At the DFT (PBE) level, a (100)-oriented surface of Ga3PAs2 in Imm2 (8.0 Å thick film) shows a mean distance to the nearest neighbour of 2.399 Å, a distance between the film's outermost nuclei of 6.581 Å and a shortest distance between two atoms of 2.351 Å.
At the MACE-MPA-0 (machine-learned potential) level, a C_N center (site 5 of 8) in GeSi2N4 in Pm (1/16 substitution) shows a substitution energy of 2.64 eV.
At the HSE06@PBE level, a 2D sheet of InTeI in P2_1/c (1 layer thick) shows an electron affinity of 3.84 eV.
At the r2SCAN+rVV10 level, a (100)-oriented surface of Ti2LaKO6 in I-42m (8.2 Å thick film) shows an ionization potential of 6.44 eV.
At the DFT (PBE) level, a V_P^{0} center in In2PN in P-4m2 (32-atom supercell) (remark: doubtful) shows a net spin moment of the cell of 0.926 μB.
At the DFT (PBEsol) level, vanadium replacing Ti (site 1 of 2) in W3Ti3C5 in Cm (1/9 substitution) shows a density of states within about 0.4 eV of the Fermi level of 0.375 states/eV per atom.
According to DFT (PBEsol), the (100) surface of TaWO4 in Cmmm (7.0 Å film) has a work function of 5.03 eV.
According to DFT (r2SCAN), O substituting for N (next to 3 Al and 1 Ga) in InGa2Al2N5 in R3m (20% O) (remark: doubtful: the result may have an error that comes from the set-up or the analysis) has a mean distance from the doped site to its 4 nearest neighbours of 2.139 Å.